Simulation summary

When Ti substituting for Zr in Zr2MoGe2 (P4/mbm) (1 in 12) is calculated with r2SCAN, the density of electronic states g(E) within roughly 0.4 eV on either side of the Fermi level is 0.357 states/eV per atom.
When the (1 0 0) facet of CaSrGe (No. 129) (slab thickness = 12.2 Å) is calculated with TASK, the electron affinity χ is 1.44 eV.
We ran PBEsol on the (100) surface of D022 VPd3 (I4/mmm) (7.6 Å film) (remark: not the ground state) and found that its average nearest-neighbor distance is 2.576 Å, its z_max − z_min of the slab's atomic positions is 5.787 Å and its min. internuclear distance is 2.542 Å.
When PdTaTe2 (No. 14) is calculated with rVV10, the density of electronic states g(E) within roughly 0.4 eV on either side of the Fermi level is 0.451 states/eV per atom, the G_Hill is 17.01 GPa, the polycrystalline Young's modulus (Hill) is 45.09 GPa and the VRH Poisson's ratio is 0.325.
When Ge substituting for Ti in 1T-TiTe2 (P-3m1) (1 in 9) is calculated with r2SCAN+D3(BJ)+SOC, the density of electronic states g(E) within roughly 0.4 eV on either side of the Fermi level is 0.431 states/eV per atom.
We ran r2SCAN on the (1 1 0) facet of CoRuZrHf (No. 216) (slab thickness = 6.7 Å) and found that its electron work function is 4.21 eV.
We ran PBEsol+D3(BJ) on a neutral H vacancy in anhydrous lithium hydroxide (LiOH) (No. 129) (24-atom host supercell, chemical potentials taken from the elemental phases) (remark: doubtful: it includes the strain energy of another functional's geometry) and found that its formation energy is 3.43 eV.
When a Sb dopant on a Ge site in AlFe2Ge (No. 225) (substitution level 1/8) is calculated with PBEsol, the substitution energy is 0.97 eV.
We ran PBEsol on a neutral Cr vacancy in TiGaCr3Se8 (No. 160) (26-atom host supercell, chemical potentials taken from the elemental phases) and found that its formation energy is 2.68 eV.
We ran r2SCAN on GeSi13 (No. 146) and found that its computed largest eigenvalue gap in the neighborhood of the Fermi level is 0.762 eV and its computed electronic gap between occupied and empty levels is 0.762 eV.
We ran LDA on the (11-20) facet of InSc2S (No. 166) (slab thickness = 3.5 Å) and found that its electron work function is 3.73 eV.
When the (0001) surface of RhPt2Ga2 (P-3m1) (10.4 Å film) is calculated with PBEsol, the electron work function is 4.97 eV.
We ran optB88-vdW on a slab cut parallel to the (001) plane of Al4NiSc2Si2 (~9 Å thick, indexed on the ordered crystal's axes, outermost Sc replaced by Hf) and found that its electron work function is 3.89 eV.
When neutral In on the Cu site (site 4 of 4) in InCu3Ag (No. 2) (calculated in a cell of 30 atoms) is calculated with PBEsol, the density of electronic states g(E) within roughly 0.4 eV on either side of the Fermi level is 0.298 states/eV per atom.
When trilithium tantalate (Li3TaO4) (No. 12) is calculated with HSE06, the min. internuclear distance is 1.932 Å.
We ran PBEsol on BiCa4Te2I (No. 139) and found that its ΔHf is -1.45 eV per atom.